Computed values

When the (100) surface of SrCu2As2 (space group P4/nmm) (4.2 Å film) is calculated with optPBE-vdW, the E_vac − EF is 4.0 eV.
We ran HSE06 on the (110) face of Al5CoPd4 (space group #123) (6.3 Å thick film) (remark: doubtful) and found that its E_vac − EF is 4.8 eV.
We ran PBEsol on the (010) face of AlY2 (space group #62) (7.6 Å thick film) and found that its E_vac − EF is 3.6 eV.
When the (010) surface of Sc3Ir2Co (space group Cmmm) (6.7 Å film) is calculated with r2SCAN+rVV10, the E_vac − EF is 4.2 eV.
We ran HSE06 on the (100) face of In2LaMgZn (space group #119) (9.0 Å thick film) and found that its E_vac − EF is 3.2 eV.
We ran r2SCAN+SOC on the (0001) surface of WCuAl (space group P3112) (8.5 Å film) and found that its E_vac − EF is 4.5 eV.
When the (110) face of Nb4NiRu5 (space group #12) (8.0 Å thick film) is calculated with LDA, the E_vac − EF is 4.0 eV.
We ran HSE06 on the (11-20) face of CGeV2 (space group #160) (7.4 Å thick film) (remark: doubtful) and found that its E_vac − EF is 4.0 eV.
We ran LDA on the (110) surface of Y5GaAl4 (space group P4/mmm) (7.5 Å film) and found that its E_vac − EF is 3.9 eV.
When the (0001) face of Al4Cu2Fe (space group #166) (19.7 Å thick film) is calculated with r²SCAN (remark: doubtful), the E_vac − EF is 4.5 eV.
When the (101) surface of Hf8Sn (space group I4/mmm) (7.8 Å film) is calculated with HISS, the E_vac − EF is 3.5 eV.
When the (110) surface of SrMg3Cu (space group P21/m) (8.1 Å film) is calculated with HISS, the E_vac − EF is 3.0 eV.